| compound | symmetry | system | functional | remark | result |
|---|---|---|---|---|---|
| a free-standing (100) film of 6 cation layers cut from polar orthorhombic (Pca21) HfO2 | - | polar axis c, with 1 HCl taken up on each face per 25 Å² cell | PBEsol on r2SCAN+rVV10 geometries | not checked against measurements; the bare film is only metastable | energy of adsorption on the initially bare film, per HCl (negative when energetically favoured) -1.625 eV |
| carborundum (SiC) | F-43m, No. 216 | Ni substituting for Si at the Si-core Lomer edge dislocation, Burgers vector 1/2⟨110⟩, line along ⟨110⟩, glide plane (001), core structure: 5/7 ring, one defect per 12.3 Å of line | dielectric-dependent r2SCAN hybrid on r2SCAN geometries | the same calculation in r2SCAN missed its lab check in Si; the crystal between the cell's cores is strongly sheared | defect–dislocation binding energy at midgap EF, q = 0 at the core and q = -1 in the bulk, positive for attraction 0.94 eV |